Simulation summary

* La8Si5ON14 [P-1]: r2SCAN shifted to the HSE06 gap refractive index at long wavelengths 2.41, electronic permittivity 5.80, refractive index at 589 nm 2.51, birefringence at long wavelengths 0.037, birefringence at 589 nm 0.045, Abbe number 18
* La₂PaRb₂Se₆ [#12]: r2SCAN+rVV10 shifted to the HSE06 gap refractive index at long wavelengths 2.14, electronic permittivity 4.57, refractive index at 589 nm 2.29, birefringence at long wavelengths 0.169, birefringence at 589 nm 0.277, onset of direct absorption at 1 per μm 2.22 eV
* Ti3O5 [C2/m]: r2SCAN+U shifted to the HSE06 gap refractive index at long wavelengths 2.47, electronic permittivity 6.11, refractive index at 589 nm 3.03, birefringence at long wavelengths 0.290, birefringence at 589 nm 1.329, onset of direct absorption at 1 per μm 1.57 eV [experiment: refractive index = 2.19 (at 589 nm, least principal value)]
* FeO₄SnZn [#91]: r2SCAN+U shifted to the HSE06 gap refractive index at long wavelengths 1.98, electronic permittivity 3.92, refractive index at 589 nm 2.04, birefringence at long wavelengths 0.003, birefringence at 589 nm 0.003, onset of direct absorption at 1 per μm 2.91 eV
* LuSF [R-3m]: r2SCAN shifted to the HSE06 gap refractive index at long wavelengths 2.15, electronic permittivity 4.62, refractive index at 589 nm 2.23, birefringence at long wavelengths 0.081, birefringence at 589 nm 0.085, Abbe number 20
* AsLiNPa [#129]: r2SCAN shifted to the HSE06 gap with spin–orbit coupling refractive index at long wavelengths 4.07, electronic permittivity 16.5, refractive index at 589 nm 4.09, birefringence at long wavelengths 0.620, birefringence at 589 nm 0.391, onset of direct absorption at 1 per μm 0.48 eV
* FeCl3 [P312]: r2SCAN+U+rVV10 shifted to the HSE06 gap refractive index at long wavelengths 2.08, electronic permittivity 4.31, refractive index at 589 nm 2.23, birefringence at long wavelengths 0.096, birefringence at 589 nm 0.149, Abbe number 7.0
* CaCeF₈K₂ [#119]: r2SCAN shifted to the HSE06 gap refractive index at long wavelengths 1.54, electronic permittivity 2.36, refractive index at 589 nm 1.56, birefringence at long wavelengths 0.005, birefringence at 589 nm 0.006, Abbe number 35
* Br₄CoNaRb [#11]: r2SCAN+U+rVV10 shifted to the HSE06 gap refractive index at long wavelengths 1.72, electronic permittivity 2.98, refractive index at 589 nm 1.76, birefringence at long wavelengths 0.012, birefringence at 589 nm 0.012, Abbe number 31
* ErLi₂NdSe₄ [#10]: r2SCAN shifted to the HSE06 gap refractive index at long wavelengths 2.49, electronic permittivity 6.20, refractive index at 589 nm 2.68, birefringence at long wavelengths 0.117, birefringence at 589 nm 0.160, onset of direct absorption at 1 per μm 3.20 eV
* ordered Ba₂NI₀.₅Br₀.₅ [#166]: r2SCAN+rVV10 shifted to the HSE06 gap refractive index at long wavelengths 2.26, electronic permittivity 5.09, refractive index at 589 nm 2.45, birefringence at long wavelengths 0.008, birefringence at 589 nm 0.022, onset of direct absorption at 1 per μm 2.44 eV
* BiGaGeO5 [C2/c]: r2SCAN shifted to the HSE06 gap refractive index at long wavelengths 2.10, electronic permittivity 4.41, refractive index at 589 nm 2.16, birefringence at long wavelengths 0.053, birefringence at 589 nm 0.053, Abbe number 26